## AgAu6Al2 (Amm2)
DFT (r2SCAN) results
G: 24.5 GPa
modulus of elasticity: 67.8 GPa
Poisson ratio (ν): 0.38
mass density: 13.6 g cm⁻³
K: 94.5 GPa
universal elastic anisotropy (A_U): 0.95